Computed values

At the vdW-DF-cx level, Ca3Cd2Cu2As4 (P-3m1) (on the lattice of Ca3Mg2Cu2As4) shows a calculated band gap of 0.2 eV.
At the HSE06+D3 level, AgAuN4Te2 (P-1) (+1.5% uniaxial strain along [010]) shows a calculated band gap of 0.7 eV.
At the DFT (PBEsol) level, Na3TeF (Pm-3m) (-0.8% biaxial strain in the (001) plane) shows a calculated band gap of 2.2 eV.
According to LDA (VWN), SnBiO2Br (I4mm) has a calculated band gap of 1.3 eV.
At the hybrid DFT (HSE06) level, Te (Pm-3m) (at 3 GPa) shows a calculated band gap of 0.0 eV. Measurements on Te (P3121) at ambient pressure find a band gap of 0.34 eV (bulk).
According to optB86b-vdW, HfSi3CGe3 (R3m) has a calculated band gap of 0.0 eV.
At the optB88-vdW level, Ni2CoIn3 (Cmmm) (on the lattice of Ni2AuIn3) shows a calculated band gap of 0.0 eV.
According to revTPSS, RbKCaH4 (I4mm) (+3.6% shear strain between [001] and [100]) has a calculated band gap of 3.8 eV.
According to MN15-L, 4H-SiC (+0.8% uniaxial strain along [11-20]) has a calculated band gap of 2.5 eV. Experiment gives unstrained SiC (4H, P63mc) a band gap of 3.28 eV.
At the DFT (r2SCAN) level, Ti3Au2Ga (P4/mmm) (on the lattice of Ti3Pt2Ga) shows a calculated band gap of 0.0 eV.
According to DFT (PBEsol), Zn4SnTe5 (I4/mmm) has a calculated band gap of 0.0 eV.
At the evGW0@r2SCAN level, Tl2PtBr5Cl (I4mm) shows a calculated band gap of 3.2 eV.
According to hybrid DFT (HSE06), CsK2H6N3 (Cm) has a calculated band gap of 3.2 eV.
According to GW (G0W0@PBEsol), SrCa2PbTe3Se (Pm) has a calculated band gap of 2.6 eV.
At the SCAN level, TiCuAl (Immm) (on the lattice of TiAuAl) shows a calculated band gap of 0.0 eV.
According to DD-RSH-CAM, MgGa2Se3Te (P1) (+1.5% uniaxial strain along [010]) has a calculated band gap of 2.9 eV.